Calculated properties

## hexagonal V2AlC (space group #194), germanium diffusion via vacancies, occupying the Al lattice site, associated with a missing Al atom
DFT-r2SCAN results
local magnetic moment on Ge in the most stable configuration: 0 μB
relaxation volume Ω_rel of the lowest-energy state: -2.5 Å^3
closest Ge-V contact in the lowest-energy structure: 2.64 Å
closest Ge-Al contact in the lowest-energy structure: 2.83 Å